α-Li2IrO3 in C2/m was studied in r²SCAN, where its D_calc equals 7.87 g/cm^3, its energy above the convex hull of competing phases equals -4 meV per atom and its cohesion energy equals 4.69 eV per atom.

Within r²SCAN, RuPd₁₅B₈ in Cm is found to have a K_0 of 187 GPa.

Within r²SCAN, La3Ni6Al2 in Im-3m is found to have a D_calc of 7.14 g/cm^3, an energy above the convex hull of competing phases of 63 meV per atom, a cohesion energy of 4.64 eV per atom and a D(E_F) of 0.43 per eV per atom.

Within r²SCAN, CaMg3Zn12S16 in I-43m is found to have a magnetization M of 0.0 μ_B/atom.

CuNi₂O₄ in P1̄ was studied in r²SCAN (remark: the crystal is unstable), where its ΔE for O₂ release equals -1.52 eV per molecule.

Within r2SCAN+U, MgNi7Sn8(BO3)16 in R-3 is found to have a shear elastic modulus of 92 GPa and a tensile modulus of 235 GPa.

Y₄TiN₄ in I4/m (face: (0 0 1)) was studied in r2SCAN, with faces that a learned potential relaxed and DFT didn't, where its 5 nm particle formation energy from slabs optimized with a machine learning potential rather than DFT equals -1.445 eV per atom.

a Nb₃Te₄(101̄0) slab in P6₃/m (slab: large) was studied in RPBE, where its RPBE-calculated hydrogen adsorption energy ΔE_H* equals -0.87 eV, its RPBE-calculated nitrogen adsorption energy ΔE_N* equals -1.67 eV and its RPBE adsorption energy difference E_ads(H) − E_ads(N) equals 0.79 eV.

Within r2SCAN+rVV10, SnBr₄ in P2₁/c is found to have a D_calc of 4.11 g/cm^3, an energy above the convex hull of competing phases of -156 meV per atom and a cohesion energy of 2.62 eV per atom. Experimentally, it has a density of 3.7 g/cm³ (298 K) and a cohesive energy of 2.28 eV per atom (heats of formation).

a Na₂Pb₃Br₈(311̄) slab in C2/m was studied in r2SCAN+rVV10, where its specific surface energy equals 0.2 J/m2.

Zr₄CuN₂ in Cmcm (temperature: 1600) was studied in PET-MAD, where its difference between the highest and lowest coefficients of linear thermal expansion along the lattice axes over 300–1600 K, from molecular dynamics with a universal machine-learning interatomic potential equals 1.6 ppm/°C.

BaSnO₃ in R3̄ was studied in HSE06, where its heat of formation equals -2.2 eV per atom.

Within r²SCAN, YCoPO in P4/nmm (remark: the magnetic order is undecided) is found to have a maximum on-site magnetic moment of 0.59 μ_B, a saturation magnetic polarisation J_s of 0.11 T, an unsigned degree of spin polarisation at E_F of 36 % and a FM stabilisation energy against the most favourable competing order of 0.0 meV per magnetic atom.

CaMn₂Ge₂ in I4/mmm was studied in r²SCAN, where its K_0 equals 67 GPa.

A hydrogen interstitial defect in MgTa₂N₄ in Cmcm was studied in r2SCAN, against HSE06's band edges, where its defect formation energy of interstitial hydrogen in the +1 charge state for E_F at the top of the valence band equals -0.50 eV.

LaGeSbO₆ in P312 was studied in the study of doping limits (r2SCAN, against HSE06's band edges), where its n-type Fermi-level limit below E_C equals 1.39 eV and its p-type doping limit relative to the valence band maximum equals 2.37 eV.

The (11-21) surface of YRu3Si2 in P6/mmm was studied in GGA-PBEsol, where its E_vac − E_F equals 4.7 eV.

In3AlSb4 in P-43m was studied in DD-r2SCANH with spin-orbit coupling, where its calculated E_g equals 0.7 eV.

Within a fit to the RPA's screening (on r2SCAN's bands), CuHg2AlS4 in I-4 is found to have an inverse screening length μ of 1.24 Å⁻¹.

Zn₈Te₇S in F4̄3m was studied in r2SCAN+rVV10, where its shear elastic modulus equals 26 GPa and its tensile modulus equals 67 GPa.

Bi₄RhGe₅O₁₈ in P1 was studied in HSE06, where its calculated lowest direct bandgap equals 2.44 eV.

Co2Ir in Cmcm (no spin) was studied in r2SCAN+rVV10, where its calculated E_g equals 0.0 eV.

La₅Mn₅O₁₆ in P1 was studied in r²SCAN, where its D_calc equals 6.59 g/cm^3, its energy above the convex hull of competing phases equals 3 meV per atom, its cohesion energy equals 6.09 eV per atom and its D(E_F) equals 0.09 per eV per atom.

Y₃Ni₁₉B₁₀ in C2/m was studied in revTPSS, where its heat of formation equals -0.5 eV per atom.